First-principles data

Within DFT-PBEsol, a neutral O vacancy (site 1 of 4) in CaNbSi2O7 (C2) (33-atom cell) is found to have a mean density of states in a window of roughly ±0.4 eV centred on EF of 0.606 states/eV per atom.
Within DFT (r2SCAN), tetragonal Rh₂Zn (I4/mmm, #139) is found to have a mean density of states in a window of roughly ±0.4 eV centred on EF of 1.124 states/eV per atom.
Within DFT (LDA), Cl_N in hexagonal Ti₄SnSiN₂ (P6̄m2, #187) (1 out of 8) is found to have a mean density of states in a window of roughly ±0.4 eV centred on EF of 0.653 states/eV per atom.
tetragonal Al₂Zr₂TeSe (P4mm, #99) was studied in DFT-PBEsol, where its mean density of states in a window of roughly ±0.4 eV centred on EF equals 0.670 states/eV per atom and its formation energy referenced to the P4/nmm phases of AlZrTe and AlZrSe equals 17.03 meV/atom.
monoclinic Ba₃Mg₂In₇ (C2/m, #12) was studied in r²SCAN+SOC, where its mean density of states in a window of roughly ±0.4 eV centred on EF equals 0.431 states/eV per atom.
Within MS1, a neutral Ni vacancy (next to 4 Fe, 4 Ni, 2 Pd and 2 Pt) in Fe3Pt4PdNi4 (Pm) (24-atom cell) is found to have a mean density of states in a window of roughly ±0.4 eV centred on EF of 0.623 states/eV per atom, a spin polarization ratio near the Fermi energy of -42.44 %, a net magnetic moment of the simulation cell (spin only) of 29.43 Bohr magnetons and a largest atomic spin magnetic moment of 3.326 Bohr magnetons.
Within hybrid DFT (HSE06), Hf_Ti in orthorhombic ZrTi₂N (Cmmm, #65) (1 out of 18) is found to have a mean density of states in a window of roughly ±0.4 eV centred on EF of 0.363 states/eV per atom.
In substituting for Mg in MgCo2P2 (I4/mmm) (1 in 5) was studied in DFT-PBEsol, where its mean density of states in a window of roughly ±0.4 eV centred on EF equals 0.593 states/eV per atom.
Within N12, Ta3NbC2N2 (Pmm2) is found to have a mean density of states in a window of roughly ±0.4 eV centred on EF of 0.523 states/eV per atom.
Se_S (next to 6 Hf) in hexagonal HfZrCS (P6̄m2, #187) (1 out of 8) was studied in DFT-PBEsol, where its mean density of states in a window of roughly ±0.4 eV centred on EF equals 0.210 states/eV per atom.
Within DFT (r2SCAN), a neutral C interstitial in Y2PdAg (P4/mmm) (32-atom cell) is found to have a mean density of states in a window of roughly ±0.4 eV centred on EF of 0.633 states/eV per atom.
A neutral Ca-on-Pt antisite (4-fold site) in Ca2Pt3CuAl4 (P-4m2) (30-atom cell) was studied in DFT-PBEsol (remark: doubtful: it relaxed to a cell whose proportions differ from the given one's by over 8%), where its mean density of states in a window of roughly ±0.4 eV centred on EF equals 0.499 states/eV per atom.